When ZrZnCa2S5 in #36 is calculated with r²SCAN, the shear modulus is 28.9 GPa, the Young's modulus is 71.1 GPa, the Poisson ratio is 0.23, the density is 3.41 g/cm³, the hydrostatic bulk modulus is 40.1 GPa and the universal anisotropy index is 0.92.
We ran r²SCAN on GaHf in #63 and found that its shear modulus is 81.8 GPa, its Young's modulus is 204 GPa, its Poisson ratio is 0.24, its density is 11.2 g/cm³, its hydrostatic bulk modulus is 132 GPa and its universal anisotropy index is 0.89.